With r2SCAN+rVV10, we obtain for CHF3 adsorbed at the bare (100) facet of TiN (molecular adsorption, coverage 0.86 nm⁻²) (remark: the program warned about an electronic state) a surface deformation energy of 0.01 eV, an E_def(adsorbate) of 0.01 eV, an interaction energy of the strained adsorbate and surface in the distortion/interaction analysis of -0.45 eV, an Ec^nl contribution to E_ads of -0.21 eV, a ΔZPVE upon adsorption of 0.02 eV and a highest-frequency harmonic mode of the adsorbate of 3129 cm-1.

With r2SCAN+rVV10, we obtain for acetic acid adsorbed on Si(110), with one H on each top Si atom (molecular adsorption, coverage 0.80 nm⁻²) (remark: at best metastable, as a reacted form is lower in r2SCAN+rVV10) a surface deformation energy of 0.01 eV, an E_def(adsorbate) of 0.00 eV, an interaction energy of the strained adsorbate and surface in the distortion/interaction analysis of -0.28 eV and an Ec^nl contribution to E_ads of -0.15 eV.

With r2SCAN+rVV10, we obtain for bis(1-dimethylamino-2-methyl-2-propoxo)tin adsorbed on hydroxylated α-Al2O3(0001), with 15.3 bridging OH per nm² (molecular adsorption, coverage 0.73 nm⁻²) (remark: partly dissociated, with a bond stretched by over 18%) a surface deformation energy of 0.51 eV, an E_def(adsorbate) of 1.54 eV, an interaction energy of the strained adsorbate and surface in the distortion/interaction analysis of -3.39 eV and an Ec^nl contribution to E_ads of -0.96 eV.

With r2SCAN+rVV10, we obtain for HNMe2 adsorbed on fluorinated anatase TiO2(101), with 5.2 terminal F and 5.2 bridging F per nm² (molecular adsorption, coverage 0.86 nm⁻²) a surface deformation energy of 1.14 eV, an E_def(adsorbate) of 0.08 eV, an interaction energy of the strained adsorbate and surface in the distortion/interaction analysis of -2.12 eV and an Ec^nl contribution to E_ads of -0.28 eV.

Calculations on hydroxylated monoclinic HfO2(-111) with 2.3 terminal OH, 2.3 bridging OH and 2.3 H2O per nm², with N2O adsorbed (molecular adsorption, coverage 0.76 nm⁻²) with r2SCAN+rVV10 yield a surface deformation energy of 0.06 eV, an E_def(adsorbate) of 0.01 eV, an interaction energy of the strained adsorbate and surface in the distortion/interaction analysis of -0.59 eV, an Ec^nl contribution to E_ads of -0.20 eV, a ΔZPVE upon adsorption of 0.02 eV and a highest-frequency harmonic mode of the adsorbate of 2359 cm-1.

Calculations on 1-dimethylamino-2-propanol adsorbed on α-cristobalite SiO2(101) with 4.9 single silanols per nm² (coverage 0.61 per nm², intact) with r2SCAN+rVV10 yield a surface deformation energy of 0.39 eV, an E_def(adsorbate) of 0.14 eV, an interaction energy of the strained adsorbate and surface in the distortion/interaction analysis of -1.76 eV and an Ec^nl contribution to E_ads of -0.35 eV.

Calculations on SiMe3(NHSiMe3) adsorbed on bare MgO(100) (molecular adsorption, coverage 0.71 nm⁻²) with r2SCAN+rVV10 yield a surface deformation energy of 0.01 eV, an E_def(adsorbate) of 0.06 eV, an interaction energy of the strained adsorbate and surface in the distortion/interaction analysis of -0.79 eV and an Ec^nl contribution to E_ads of -0.46 eV.

Calculations on SiHMe3 adsorbed on hydroxylated monoclinic ZrO2(-111), with 4.5 bridging OH per nm² (coverage 0.75 per nm², intact) with r2SCAN+rVV10 yield a surface deformation energy of 0.03 eV, an E_def(adsorbate) of 0.03 eV, an interaction energy of the strained adsorbate and surface in the distortion/interaction analysis of -0.76 eV and an Ec^nl contribution to E_ads of -0.36 eV.